{"formula": "InVO₄ (indium vanadate)", "sg": "Cmmm", "xc": "DFT (PBE)", "directionally averaged hole effective mass (harmonic mean) [m0]": 2.011}
{"formula": "Cd₂F₆Hg", "sg": "P3̄m1", "case": "(0001)-plane biaxial strain: -1.5%", "xc": "DFT-LDA", "calculated lowest direct band-gap energy E_dir [eV]": 1.634}
{"formula": "tetragonal diplatinum silicide", "case": "under uniaxial strain of +3.6% in the [100] direction", "xc": "DFT (PBEsol)", "DOS within ~0.2 eV of EF [states/eV per atom]": 0.274, "average electron speed at the Fermi level [10⁵ m/s]": 9.593, "E_strained − E_unstrained [meV/atom]": 9.522, "uniaxial stress (tension positive) [GPa]": 5.767}
{"formula": "TaSn2S4Se2", "sg": "P3m1", "xc": "PBE+D3(BJ)", "mean atomic volume [Å^3/atom]": 22}
{"formula": "HfRuSi₄", "sg": "Amm2", "case": "at a pressure of 4 GPa", "xc": "DFT (PBE)", "unit cell dimension a [Å]": 3.628, "unit-cell edge length b [Å]": 3.631, "c-axis length [Å]": 13.17, "ρ [g cm⁻³]": 7.502, "mean nearest-neighbor separation [Å]": 2.505, "mean distance between the ruthenium site and the 10 closest atoms [Å]": 2.591}
{"formula": "Al₂Cu₄Pt", "sg": "R3m", "case": "under uniaxial strain of -1.6% in the [0001] direction", "xc": "PET-OMAD-S (machine-learned potential)", "mean atomic volume [Å^3/atom]": 13}
{"formula": "HfPtSSe₃", "sg": "P3m1", "xc": "r²SCAN+D3(BJ)", "mean atomic volume [Å^3/atom]": 23}
{"formula": "AgIn₂LiPt₄", "sg": "P4/mmm", "case": "constrained to the Pt₄AgCuIn₂ lattice", "xc": "revTPSS", "DOS within ~0.2 eV of EF [states/eV per atom]": 0.262}